Simulation summary

At the GLLB-SC level, CdS₃Zn₂ (P3m1) (biaxial ε_∥ = +1.6%, (11-20) plane) shows an electron effective mass m* of 0.19 mₑ.
According to r²SCAN-L, MoN (P63/mmc) has a theoretical energy gap of 0.0 eV. Measurements on MoN (hexagonal, ordered, P63mc) find a band gap of 0 eV (a metal, no gap).
According to r2SCAN, Au₂CrIr (P4/mmm) has a mass density of 16.86 g/cm3, an average distance from each atom to its closest neighbor of 2.802 Å, a mean Ir–neighbor distance (12 nearest neighbors) of 2.811 Å and a mean Au–neighbor distance (12 nearest neighbors) of 2.811 Å.
According to rVV10, HfS₅SeTi₂ (P3m1) (remark: without LO-TO splitting) has a maximum zone-center phonon frequency (no LO-TO splitting) of 343 cm-1.
According to PBEsol, BiLi₂Te₄Y (P2/m) has a frequency of the lowest Γ-point optical mode (negative values denote imaginary frequencies) of 32.06 cm-1, an average high-frequency dielectric constant of 12.29 and a direction-averaged n(0) of 3.505.
At the r2SCAN level, CaIn₂Pd₄Y (P-6m2) shows an intrinsic resistivity at 300 K of 13 μΩ cm.
According to PBEsol, Pb3CdSn2S6 (C2/m) (remark: doubtful: the gap is so narrow that the bands may be inverted) has a hole effective mass m_h* harmonically averaged over directions of 0.175 mₑ.
According to LDA, Pb₃Se₂Sn₂Te₃ (R3m) (remark: doubtful: it includes the strain energy of another functional's geometry) has an E_f of -0.4 eV per atom.